With ωB97M-V/C-PCM//B3LYP-D4, we obtain for Si-H bond oxidation by H₂O₂ in water (SiGeSn cluster model Si(SiH₃)(SnH₃)(OH)-H) (one-step oxidation, [etchant] = 1 M, 3 extra explicit H2O) (remark: this method missed its lab check) a G(reactant complex) − G(separated reactants) at 25 °C of 28.9 kJ mol⁻¹ and a G_rel of the product complex (25 °C, reference: infinitely separated reactants) of -422.9 kJ mol⁻¹.